Computed values

Crystal	Symmetry	Theory	Remark	Formation energy referenced to the Fm-3m phases of CaF2 and MgF2 [meV per atom]
Ca3MgF8	Pm-3m	DFT-PBEsol	doubtful: the cell and its end members may not have kept one structure	28.39